{"compound": "Cd3HgS2Te2", "space_group": "Pm, monoclinic", "method": "MACE-MPA-0 (machine-learned potential)", "bulk elastic modulus [GPa]": 40}
{"compound": "AgCu5Ni2", "space_group": "Pmm2, orthorhombic", "system": "uniaxially strained by -1% along [100]", "method": "PET-OMat-S (machine-learned potential)", "energy relative to the unstrained structure [meV/atom]": 0.468, "axial stress under uniaxial loading (tensile positive) [GPa]": -1.218}
{"compound": "MgS4Sn3", "space_group": "R-3m, rhombohedral", "method": "DFT-r2SCAN", "atomic volume [Å3/atom]": 23.0}
{"compound": "CdCu2S2Se2Si", "space_group": "C2, monoclinic", "method": "DFT-PBEsol", "ΔEf [eV per atom]": -0.46}
{"compound": "GeNb2", "space_group": "I4/mmm, tetragonal", "method": "DFT-r2SCAN", "atomic volume [Å3/atom]": 17.1}
{"compound": "BaMgZn2", "space_group": "R3m, rhombohedral", "system": "uniaxially strained by +1% along [0001]", "method": "PET-OMat-S (machine-learned potential)", "atomic volume [Å3/atom]": 28.3}
{"compound": "TiNi4Au", "space_group": "F-43m", "system": "at 10 GPa", "method": "DFT-PBEsol", "reflectance (589 nm) [%]": 60.19, "real refractive index (589 nm)": 2.934, "extinction coefficient at 589 nm": 3.742, "real refractive index (193 nm)": 1.225, "extinction coefficient at 193 nm": 1.724}
{"compound": "Pt5NiSnSi2", "space_group": "I-4m2", "method": "PET-OMat-S (machine-learned potential)", "bulk elastic modulus [GPa]": 163}